DFT results

Formula & System & Functional & Remark & Average high-frequency dielectric constant ε$_∞$ \\
\hline
Hf$_{0.5}$Zr$_{0.5}$O$_2$ in the tetragonal P42/nmc structure with Tb replacing 12.5% of the cations, charge-balanced by vacancies on 3.12% of the O sites & stress-free, Hf$_{14}$Zr$_{14}$Tb$_4$O$_{62}$ SQS supercell, one configuration & r²SCAN & not checked against measurements; the tetragonal cell is distorted, and is tetragonal only on average; nearer to cubic than to tetragonal & 4.81 \\
Hf$_{0.5}$Zr$_{0.5}$O$_2$ in the tetragonal P42/nmc structure with Bi replacing 12.5% of the cations, charge-balanced by vacancies on 3.12% of the O sites & stress-free, Hf$_{14}$Zr$_{14}$Bi$_4$O$_{62}$ SQS supercell, one configuration & HSE06 & not checked against measurements; the tetragonal cell is distorted, and is tetragonal only on average & 4.76 \\
tetragonal (P42/nmc) HfO2 with Ba on 3.12% of the cation sites and compensating vacancies on 1.56% of the O sites & clamped to the polar phase's (111) plane at +1% biaxial strain, in its own lowest orientation, one quasi-random Hf31BaO63 cell & r²SCAN & not checked against measurements; the tetragonal cell is distorted, and is tetragonal only on average & 4.72 \\
tetragonal (P42/nmc) ZrO2 with Sc on 3.12% of the cation sites and Cl on 1.56% of the anion sites & stress-free, one quasi-random Zr31ScO63Cl cell & PBEsol & not checked against measurements & 5.54 \\
P42/nmc ZrO$_2$ containing 3.12% uncompensated V_O per O site & in-plane lattice fixed to that of the (001)-oriented polar phase under -2% biaxial strain, own lowest-energy orientation, Zr$_{32}$O$_{62}$ supercell & PBEsol & not checked against measurements & 6.21 \\
Zr-doped monoclinic HfO$_2$ (P21/c) with 75% of cation sites substituted & stress-free, Zr$_{24}$Hf$_8$O$_{64}$ SQS supercell, one configuration & r2SCAN+rVV10 & not checked against measurements & 4.82 \\
polar orthorhombic (Pca21) Hf0.5Zr0.5O2 with Sc on 3.12% of the cation sites and P on 3.12% of the cation sites & stress-free, one quasi-random Hf15Zr15ScPO64 cell & HSE06 & not checked against measurements & 4.47 \\
HfO$_2$ in the tetragonal P42/nmc structure with Gd replacing 6.25% of the cations, charge-balanced by vacancies on 1.56% of the O sites & polar-phase (001) in-plane lattice, ε$_∥$ = -3%, this phase in its lowest-energy epitaxial orientation, single quasirandom Hf$_{30}$Gd$_2$O$_{63}$ supercell & r2SCAN+rVV10 & not checked against measurements & 4.74 \\
P21/c Hf$_{0.5}$Zr$_{0.5}$O$_2$ co-doped with 3.12% Ta on the cation sublattice and 1.56% N on the anion sublattice & stress-free, Zr$_{16}$Hf$_{15}$TaO$_{63}$N SQS supercell, one configuration & r2SCAN+rVV10 & not checked against measurements & 4.82 \\
tetragonal (P42/nmc) ZrO2 with In on 12.5% of the cation sites and Nb on 12.5% of the cation sites & stress-free, one quasi-random Zr24In4Nb4O64 cell & r2SCAN+rVV10 & not checked against measurements & 5.14 \\
Si-doped monoclinic HfO$_2$ (P21/c) with 18.8% of cation sites substituted & stress-free, Hf$_{26}$Si$_6$O$_{64}$ SQS supercell, one configuration & r²SCAN & not checked against measurements; the monoclinic phase is strongly distorted & 4.35 \\
monoclinic (P21/c) HfO2 with La on 12.5% of the cation sites and compensating vacancies on 3.12% of the O sites, with the dopants clustered on neighbouring sites & relaxed lattice, Hf$_{28}$La$_4$O$_{62}$ simulation cell & PBEsol & not checked against measurements & 4.89 \\